At the r2SCAN meta-GGA level, Fe3Ni4Ir in C2/m shows an elastic constant (C46) of -6.6 GPa.
According to r2SCAN meta-GGA, Sc2Ir6B in Fm-3m has an elastic constant (C11) of 441 GPa, an elastic constant (C12) of 183 GPa and an elastic constant (C44) of 152 GPa.